Computed values

ZnSr4 (space group I4/m); HSE06; calculated electronic band gap: 0.00 eV
ZnFe2NiN (space group P4/mmm); SCAN; calculated electronic band gap: 0.00 eV
In2GeTe (space group I-42d), under biaxial strain of +1.6% in the (001) plane; vdW-DF-cx; calculated electronic band gap: 0.00 eV
LiAgO2 (space group C2/m); DD-RSH-CAM; calculated electronic band gap: 2.74 eV
NiFe3Ti8 (space group P422), fixed Zr8Fe3Ni cell; HSE06; calculated electronic band gap: 0.00 eV
AgYSSe (space group P21); rMS-RPBEl; calculated electronic band gap: 1.29 eV
Mg2CdSe2Te (space group Cmc21); DSH; calculated electronic band gap: 3.39 eV
Al2BiLaO6 (space group Imm2), -1.5% uniaxial strain parallel to [100]; HSE06; calculated electronic band gap: 4.76 eV
HfSTe (space group P-3m1); HSE06; calculated electronic band gap: 0.00 eV
CdCu2SiS4 (space group Pmn21); DD-r²SCANH; calculated electronic band gap: 2.54 eV [experimental value: band gap = 2.45 eV (wurtz-stannite, 300 K, indirect)]
ZrSi2C3 (space group Imm2); HSE06; calculated electronic band gap: 1.13 eV
GeSi5 (space group P3m1), at p = 0.5 GPa; M11; calculated electronic band gap: 5.07 eV
SnCdMgS3 (space group P3m1), fixed MgPbSnS3 cell; HSEsol; calculated electronic band gap: 1.37 eV
rhombohedral NbKO3 (space group R3m), under biaxial strain of +2.4% in the (11-20) plane; DD-PBE0; calculated electronic band gap: 4.06 eV
AlCoIrHf (space group F-43m); LDA; calculated electronic band gap: 0.00 eV
PtTl2Br4Cl2 (space group I4/mmm); r²SCAN; calculated electronic band gap: 1.38 eV